We ran PBEsol on hexagonal AsGeK in P63mc and found that its electron effective mass m* is 0.11 m_e.

When cubic Cl6Fr2Mn in Fm-3m is calculated with r2SCAN+SOC (remark: doubtful), the directional harmonic mean hole mass ⟨1/mh*⟩⁻¹ is 3.411 m_e.

When monoclinic C4Nb2TiW in Cm is calculated with r2SCAN, the DOS near EF (about ±0.2 eV) is 0.692 states/eV per atom.

We ran r2SCAN on tetragonal Co3O4Sr in P4/mmm (remark: doubtful) and found that its elastic tensor component C44 is 20.21 GPa, its ω_max(Γ) of the simulation cell is 584.9 cm⁻¹, its VRH Poisson's ratio is 0.302, its longitudinal wave speed cL in a polycrystal is 5.372 km s⁻¹, its aggregate shear-wave velocity VS is 2.862 km s⁻¹ and its elastic Debye temperature θD is 399.9 K.